## MgO [Fm-3m], Li on Mg's site next to N on O's site, charge 0, spin 1, about C2v symmetry, nucleus: Mg with 5 O at 2.00 to 2.09 Å and 1 N at 2.25 Å, 2.25 Å from the atom with the most spin
HSE06 results
²⁵Mg quadrupolar coupling constant CQ: 4.22 MHz
electric field gradient asymmetry parameter: 0.02
N↑ − N↓ in the atom's Voronoi cell: 0.025 electrons
l = 1 component of the spin population in the atom's PAW sphere: 0.004 electrons
atomic d spin population ρd (PAW sphere): 0.004 electrons

## polar orthorhombic (Pca21) HfO2 with Al on 6.25% of the cation sites and Ta on 6.25% of the cation sites, (001) film at -2% biaxial strain, one quasi-random Hf28Al2Ta2O64 cell, uniform polarization reversal with oxygen crossing the cation planes, through Pbcm
r2SCAN+rVV10 results
remark: this method missed its lab check; real films switch at far lower fields
Ec,int from the path's maximum slope, forward direction: 16.4 MV/cm
intrinsic coercive field from the maximum slope of the switching path, backward: 15.2 MV/cm

## amorphous form of InGaZnO4, O vacancy holding one H (charge 0; as H on metal; the missing O was bonded to 2 In and 1 Zn; nearest metals In at 2.0 Å, In at 2.0 Å, Zn at 2.2 Å, Ga at 2.9 Å and Ga at 3.0 Å)
r2SCAN results
remark: not checked against measurements; a learned potential made the glass; it may ionize in a larger cell; this form is never the stable one in HSE06
square root of the second central moment of the full EPR spectrum due to In, Ga and H hyperfine interactions: 297.5 mT
standard deviation of the complete electron paramagnetic resonance line shape from hyperfine coupling to all indium, gallium and hydrogen nuclei but the single largest contributor: 142.7 mT
participation ratio (PR) of the spin density as a fraction of a roughly 170-atom cell: 0.059

## non-crystalline In–Ga–Zn oxide with [In]:[Ga]:[Zn] = 1:4:1, O atom (bonded to 3 Ga; 2.82 Å from the defect) at an O vacancy (charge +2; the missing O was bonded to 1 In and 3 Ga; nearest metals Ga at 2.1 Å, Ga at 2.2 Å, Ga at 2.3 Å, In at 2.5 Å and Ga at 3.1 Å)
LAK on r2SCAN geometries results
remark: such values missed their lab check; a learned potential made the glass; includes a lasting rearrangement of the glass
electric quadrupole coupling constant C_Q of the O-17 nucleus: 5.69 MHz